DFT results

| Formula | System | Method | Remark | Intensity-weighted mean harmonic frequency [cm^-1] | Vibrational wavenumber in the harmonic approximation with hydrogen exchanged for deuterium [cm^-1] |
|---|---|---|---|---|---|
| α-cristobalite SiO₂(101) surface with 4.9 single silanol groups per nm² | band of the Si-O stretch of OH bonded to Si (mixed with the bend of OH bonded to Si; motion of the slab's own bonds; the higher in wavenumber of 2 such; 2 modes per cell) at the reacting site after the step O-H* + Hf(MeCp)2Me(OMe) → O-Hf(MeCp)2Me* + MeOH, cell covering 1.6 square nanometres | r²SCAN+rVV10 | such values missed their lab check in r2SCAN+rVV10; the product may have lower forms | 969 | 911 |